DFT results

We ran rev-vdW-DF2 on Y₄AsPSe₂ [P2/m, monoclinic] and found that its DOS within ~0.4 eV of EF is 0.322 states/eV per atom.
When In₃Ga₃N₄As₂ [P3m1, trigonal] is calculated with HSE06, the DOS within ~0.4 eV of EF is 0.093 states/eV per atom.
When a (112̄0)-oriented Mo₂CrRuN₄ surface [P3m1, trigonal] (7.0 Å film) is calculated with r2SCAN+rVV10, the DOS within ~0.2 eV of EF is 0.569 states/eV per atom.
We ran BEEF-vdW on an ultrathin sheet of ordered WS₁.₅Te₀.₅ [C2/m, monoclinic] (3 layers) (remark: doubtful) and found that its ionization potential is 5.54 eV.
We ran PET-OMat-S (machine-learned potential) on MgPd8 [I4/mmm] and found that its Hill-averaged shear modulus GH is 41.73 GPa, its modulus of elasticity (Hill average) is 114.3 GPa, its second-order elastic constant C11 is 223.4 GPa, its second-order elastic constant C12 is 85.45 GPa, its second-order elastic constant C13 is 130.3 GPa and its second-order elastic constant C33 is 171.3 GPa.
When a (001)-oriented UWC₂ surface [Pnma, orthorhombic] (16.5 Å film) is calculated with r2SCAN+D3(BJ), the work function is 4.89 eV.
When a neutral C vacancy in V3C2 [R-3c] (40-atom cell) is calculated with mBEEF, the DOS within ~0.4 eV of EF is 0.547 states/eV per atom.
We ran r²SCAN on neutral antisite In on the Nb sublattice in NbMn₄In [F4̄3m, cubic] (24-atom cell) and found that its average outward displacement of the defect's nearest neighbors is 0.059 Å and its largest displacement of a host atom is 0.069 Å.
When CePdIn4 [Cmcm] is calculated with PBEsol, the DOS within ~0.4 eV of EF is 1.788 states/eV per atom and the maximum site-projected spin moment is 0.692 μB.
When ScCuOS [P4/nmm, tetragonal] is calculated with PBEsol, the calculated Eg (direct) is 1.508 eV.
When the (100) surface of Ag2S3 [Fdd2] (15.0 Å film) is calculated with PBEsol, the ionization potential is 5.28 eV.
When ZrTi₂Pt₂NiGe₃ [Cm, monoclinic] is calculated with MACE-MPA-0 (machine-learned potential), the E_f is -0.80 eV per atom.